Computed values

compound & symmetry & functional & remark & calculated band gap [eV] \\
\hline
VCuTlCl$_5$ & C2/c & HSE06 & - & 1.78 \\
Bi$_2$Sc$_2$K$_2$S & I4/mmm & HSE06 & - & 0.00 \\
KPrCr2O8 & P-3m1 & HSE06 & 4f levels left out & 4.10 \\
YBi2O4Br & P4/mmm & HSE06 & - & 2.29 \\
Au$_2$BaSiSeS$_3$ & P1 & HSE06 & - & 1.61 \\
Ir$_2$Ca$_2$GeSi & P4mm & HSE06 & - & 0.00 \\
K3LaTb2Se6 & C2/m & HSE06 & 4f levels left out & 2.80 \\
Ir$_5$Fe & P$\bar{6}$2m & r²SCAN & - & 0.00 \\
Ta$_3$Sb$_2$S$_6$ & P6$_3$/mcm & HSE06 & - & 0.00 \\
PuHIBr & R3m & HSE06 & - & 2.83 \\
Pt$_2$PdB & Cmcm & r²SCAN & - & 0.00 \\
Rh$_6$Ni$_5$Mo & Cmmm & HSE06 & - & 0.00 \\
TlGeICl$_2$ & Cm & HSE06 & - & 1.15 \\
AlGa$_3$Cl$_6$ & Cmc2$_1$ & r²SCAN+rVV10 & - & 3.33 \\
SrAgKCl$_4$ & P2$_1$/m & r²SCAN+rVV10 & - & 3.74 \\
GdSO$_4$Cl & P2$_1$/c & HSE06 & - & 6.04 \\
CeAgK$_2$Cl$_8$ & P$\bar{1}$ & r²SCAN+rVV10 & - & 0.65 \\
Ti4Ge(PO4)6 & R3 & r²SCAN+U & - & 3.32 \\
RhAlCa$_2$O$_6$ & P2$_1$/c & HSE06 & - & 0.43 \\
Al$_2$SrBa & Amm2 & r²SCAN & - & 0.00 \\
Ni$_2$SiAs & Pbca & r²SCAN & - & 0.00 \\
SrN$_3$F & P2$_1$/m & HSE06 & - & 5.70 \\
V$_3$O$_7$P & R3m & GW (G₀W₀@r²SCAN) & - & 1.63 \\
K2Cu2HfTe4 & C2/m & r²SCAN+rVV10 & - & 0.00 \\
MoCsH$_2$Cl$_8$ & P$\bar{1}$ & HSE06 & - & 1.50 \\
GaMgTlO$_4$ & R3m & HSE06 & - & 2.39 \\
MnNi$_3$Mg$_3$O$_8$ & R$\bar{3}$m & HSE06 & - & 3.83 \\
BaHfB$_2$O$_6$ & R$\bar{3}$c & HSE06 & - & 6.59 \\
Au$_4$La$_2$Ge$_3$Sb & P$\bar{4}$m2 & r²SCAN & - & 0.00 \\
Sn$_2$Ca$_6$Ge & P$\bar{6}$2m & HSE06 & - & 0.19 \\
NpInTl$_2$I$_6$ & R3 & HSE06 & - & 2.82 \\
GdNa$_3$Br$_3$Cl$_3$ & R3 & HSE06 & - & 5.53 \\